Computed values

Task: estimate the r2SCAN+U result for the (10-1) surface of IrV3O9 in C2/c (ending in O over O, from the bulk band edges).
Answer: ionisation energy 7.06 eV

Q: What does HSE06 give for the (001) surface of Ca₃Ti₂O₇ in I4/mmm (TiO₂-terminated, with Ca beneath, from the bulk band edges)?
A: The ionisation energy is 6.85 eV.